First-principles data

CeRb3Te6Y2 (#12); r2SCAN+rVV10 shifted to the HSE06 gap; n(589 nm, E ⊥ ab): 2.26; RI at 589 nm (along b): 2.41; n_a(589 nm): 2.41